Computed values

When the (Si_As–V_Ga) defect complex in zincblende gallium arsenide (charge -1, spin 1/2, about Cs symmetry, nucleus: As with 4 Ga at 2.45 to 2.47 Å, 3.99 Å from the atom with the most spin, mean of 2 alike) is calculated with HSE (remark: this charge is never the stable one; the isotropic part lacks core polarization; in a test radical the isotropic part was over 25% off the all-electron value), the isotropic part of the ⁷⁵As hyperfine interaction is 38.9 MHz and the b(⁷⁵As) (anisotropic hf term, A∥ = a + 2b) is 16.6 MHz.